First-principles data

Q: What does HSE06 give for NaYCl4 in P-1?
A: The calculated Eg^dir is 5.88 eV.

Q: What does r²SCAN give for BaPbCu4O4 in P2/c?
A: The formation energy is -1.11 eV per atom.

Q: What does r²SCAN give for CoNiSiP in P4/nmm?
A: The calculated band gap Eg is 0.00 eV.

Q: What does r2SCAN+U give for Ba2FeF6 in I4/mmm?
A: The theoretical density is 5.34 g/cm3 and the energy relative to the most stable decomposition products is 8 meV per atom.